formula; space group; case; theory; remark; electron affinity (EA) [eV]; lab value
GeO; Imm2; sheet, 1 layer; HSE06; -; 2.64; -
(101̄0)-oriented lead(II) selenide surface; #194; 14.6 Å film; PBEsol; -; 4.46; PbSe (Fm-3m): electron affinity 4.2 eV
(112̄0)-oriented Al2 B2 P3 Sb1 surface; #160; 9.1 Å film; r2SCAN; -; 4.56; -
cesium potassium iridium hydride Cs₂KIrH₆; #225; (110)-oriented surface, 9.3 Å film; LDA; -; 2.06; -
CuBiS2; R-3m; (11-20) surface, 10.4 Å film; r2SCAN; -; 4.17; -
rhodium niobium oxide RhNbO₄; #13; (001)-oriented surface, 7.7 Å film; r²SCAN+D3(BJ); -; 5.63; -
rubidium potassium niobium oxide RbK₂NbO₄; #121; (100)-oriented surface, 5.9 Å film; r2SCAN; -; 0.76; -
LiGaO2; I-42d; (110) surface, 9.5 Å film; HISS; -; 2.69; -
(112̄0)-oriented ilmenite-type calcium tin oxide surface; -; 11.0 Å film; BLYP; -; 3.44; -
strontium calcium oxide Sr₅CaO₆; #12; (010)-oriented surface, 5.4 Å film; HSE12; -; 1.25; -
Ag2SnS2Se; Cmc21; (100) surface, 12.2 Å film; HSE06; -; 4.10; -
(112̄0)-oriented As1 In4 N3 surface; #156; 5.5 Å film; PBEsol; -; 4.74; -
(112̄0)-oriented potassium azide surface; #166; 8.3 Å film; optB88-vdW; -; 0.83; -
Ga2AlAsSe3; Cm; (010) surface, 7.7 Å film; HSE12; doubtful: the cells may differ in a second way, such as a distortion that only some of them made, so their differences needn't come from the stated change; 3.82; -
europium cadmium antimonide EuCd₂Sb₂; #164; (101̄1)-oriented surface, 10.7 Å film; HSE06; doubtful; 3.31; -
scandium zinc oxide Sc₂Zn₂O₅; #164; (101̄0)-oriented surface, 11.0 Å film; HSE06; -; 3.10; -
(112̄0)-oriented Al1 As5 B2 Ga2 surface; #160; 3.7 Å film; LDA; -; 4.06; -
(001)-oriented Cl2 I1 Rb1 Sn1 surface; #11; 8.2 Å film; LDA; -; 3.20; -
tin germanide SnGe₂; #141; (001)-oriented surface, 4.5 Å film, hydrogen-capped; LDA; -; 2.57; -
cadmium gallium bismuth sulfide CdGa₄Bi₄S; #160; (010)-oriented surface, 6.6 Å film; HISS; -; 4.01; -
SrNi2F6; P-31m; (11-20) surface, 5.2 Å film; HSE06; -; 3.11; -
Br2 S2 Zr1; -; Br-site Cl in a sheet, 25% Cl; TASK; doubtful: the result may have an error that comes from the set-up or the analysis; 4.25; -
(112̄0)-oriented Ga2 In3 P4 Sb1 surface; #160; 6.2 Å film; r2SCAN; -; 4.61; -
As2 Cs2 Ga2 O1; -; thin (110)-oriented layer, about 8 Å thick (on the ordered crystal's own axes), with Tl for the outermost Cs; HSE06; -; 2.90; -
Cu2CdSiS3Se; Cm; (010) surface, 7.7 Å film; r2SCAN; -; 3.98; -
(110)-oriented Ge1 Mo1 O4 surface; #109; 6.8 Å film; PBEsol; -; 5.07; -
(010)-oriented Al1 Ga5 N3 Sb3 surface; #8; 5.6 Å film; r2SCAN; -; 4.20; -
(100)-oriented Sb2 Sr2 Te1 surface; #139; 8.6 Å film; r²SCAN+SOC; -; 3.78; -
(101)-oriented rubidium calcium chloride surface; #127; 8.7 Å film; PBEsol; -; 2.24; -
barium magnesium oxide Ba₂MgO₃; #15; (001)-oriented surface, 12.5 Å film; SG4; -; 1.28; -
cadmium mercury sulfide Cd₂HgS₃; #36; (010)-oriented surface, 7.2 Å film; HSE06; -; 4.12; -
In2GaAlS6; C2/c; (110) surface, 8.3 Å film; BLYP; -; 3.93; -